Simulation summary

Be3La2B6O15 [Cc]
functional: r2SCAN, static, by perturbation theory
maximum static SHG coefficient for parallel polarizations: 3.62 pm/V
powder average of the second-order non-linear coefficient d at zero frequency: 1.91 pm/V

Nd2Xe5F46As6 [C2/m]
functional: the static χ⁽²⁾, static, by perturbation theory
maximum static SHG coefficient for parallel polarizations: 0.00 pm/V
powder average of the second-order non-linear coefficient d at zero frequency: 0.00 pm/V

Be3Y2B6O15 [Cc]
functional: r2SCAN, static, by perturbation theory
maximum static SHG coefficient for parallel polarizations: 3.05 pm/V
powder average of the second-order non-linear coefficient d at zero frequency: 1.73 pm/V